According to PBE, a (001)-oriented surface of orthorhombic NiGe in Pnma (11.5 Å slab) has a DOS near EF (about ±0.2 eV) of 0.458 states/eV per atom.
According to AM05, hexagonal Cu1 O1 in P63mc has a DOS near EF (about ±0.4 eV) of 1.114 states/eV per atom.
At the PBE+D3 level, Sb substituting for Si (SbSi) in orthorhombic Cd1 O4 Si1 Zn1 in I212121 (substituted fraction x = 1/4) (remark: doubtful: it includes the strain energy of another functional's geometry) shows an energy of substitution of 6.00 eV.
At the LDA level, a (110) film of GaSb (about 9 Å thick, with P for the outermost Sb) shows a calculated direct gap Eg,dir of 0.421 eV.
According to PBEsol, tetragonal Ge2 O6 Ti1 Zr1 in I4mm has a theoretical density of 4.797 g/cm³, an average nearest-neighbor distance ⟨dNN⟩ of 1.944 Å, a length of lattice vector a of 5.383 Å, a cell length c of 9.090 Å and an average distance d_avg from Ge to the 8 nearest atoms of 2.541 Å.
At the rev-vdW-DF2 level, a two-dimensional (2D) nanosheet of graphite (C) in P63/mmc (layer count 2) shows a cleavage energy of 0.39 J/m².
At the LDA level, a two-dimensional (2D) nanosheet of monoclinic Pt1 Se2 Te2 Ti1 in Cm (1-layer-thick film) shows a calculated direct gap Eg,dir of 0.568 eV.
At the PET-OMat-S (machine-learned potential) level, a (001)-oriented surface of orthorhombic Mo2 W1 in Fmmm (13.3 Å slab) shows a surface energy σ of 2.80 J/m².